rev-vdW-DF2 run on triclinic Sn₂TiTe₃Se₃ (P1) finished: mass per unit volume = 5.958 g/cm^3, average nearest-neighbor distance ⟨dNN⟩ = 2.692 Å, a-axis lattice constant = 5.935 Å, unit-cell parameter b = 6.951 Å, c = 7.018 Å, average nearest-neighbor distance around Se (CN = 3) = 2.726 Å
rev-vdW-DF2 run on Sn2SeS (Pm) finished: mass per unit volume = 5.634 g/cm^3, average nearest-neighbor distance ⟨dNN⟩ = 2.684 Å, average nearest-neighbor distance around Se (CN = 5) = 2.935 Å, average nearest-neighbor distance around S (CN = 5) = 2.922 Å